Computed values

formula	case	theory	remark	result
an O vacancy with added N near the interface of amorphous HfO2 on amorphous InGaZn4O7	6.7 Å into the amorphous InGaZn4O7 from interface 1	HISS	one site in one model; a metastable level in HSE06; includes a wider rearrangement of the stack; the same calculation in HSE06 missed its lab check	(+1/0) charge transition level above the VBM of amorphous InGaZn4O7 2.16 eV
oxygen-vacancy–nitrogen complex near the interface of an amorphous Al2O3 film on amorphous InGaZn4O7	0.1 Å into the a-Al2O3 from interface 1	HISS	one site in one model; a metastable level in HSE06; the same calculation in HSE06 missed its lab check	(+1/0) charge transition level above the VBM of amorphous InGaZn4O7 2.10 eV; (0/-1) charge transition level above the VBM of amorphous InGaZn4O7 2.03 eV